{"compound": "amorphous Ti60Zr40 oxide", "method": "r2SCAN with HSE06's shift", "remark": "a learned potential made the glass", "theoretical Tauc gap [eV]": 4.12, "refractive index at 633 nm": 2.338}
{"compound": "melt-quenched amorphous Zn0.5Zr0.3Hf0.2O1.5", "method": "r2SCAN+rVV10", "remark": "a learned potential made the glass", "density [g/cm³]": 6.414, "Young's modulus [GPa]": 113, "mean coordination of the cations": 5.28, "mean bond length [Å]": 2.065, "formation energy [eV/atom]": -2.80}
{"compound": "melt-quenched amorphous aluminum hafnium zirconium lanthanum oxynitride (Hf/(Al+Hf+Zr+La) = 0.31, Zr/(Al+Hf+Zr+La) = 0.22, La/(Al+Hf+Zr+La) = 0.13, N/(N+O) = 0.13)", "method": "r2SCAN", "remark": "a learned potential made the glass", "static dielectric constant": 18.6}
{"compound": "amorphous Ti58Hf37Ge5 oxide", "method": "r2SCAN+rVV10", "remark": "a learned potential made the glass", "density [g/cm³]": 6.030, "Young's modulus [GPa]": 116, "mean coordination of the cations": 5.82, "mean bond length [Å]": 2.002, "formation energy [eV/atom]": -3.37}